We ran hybrid DFT (HSE06) on LaY(BO3)2 (space group Pmn21) and found that its net magnetic moment μ is 0.0 Bohr magnetons per atom.
When CsCuAl2Te4 (cesium copper aluminum telluride) (space group Ama2) is calculated with r2SCAN+rVV10, the net magnetic moment μ is 0.0 Bohr magnetons per atom.
We ran r2SCAN+rVV10 on LiMg4Ru2H13 (space group P63/mmc) and found that its net magnetic moment μ is 0.0 Bohr magnetons per atom.
We ran HSE06+D3 on AgZn2AlSe4 (silver zinc aluminum selenide) (space group I-4) and found that its net magnetic moment μ is 0.0 Bohr magnetons per atom.